InIr₂La₂ (Immm) / r2SCAN meta-GGA / Fermi-level DOS projected onto La 5d orbitals (per eV per La atom) 0.59 / Fermi-level DOS projected onto La 4f orbitals (per eV per La atom) 0.080 / Fermi-level DOS projected onto Ir 5d orbitals (per eV per Ir atom) 0.57 / Fermi-level DOS projected onto In 5s orbitals (per eV per In atom) 0.064 / Fermi-level DOS projected onto In 5p orbitals (per eV per In atom) 0.59
Ag₃SiS₄ (I4̄2m) / r2SCAN meta-GGA / reflectance at 450 nm 16 % / reflectance at 550 nm 12 % / reflectance at 633 nm 8 % / reflectance at 650 nm 8 %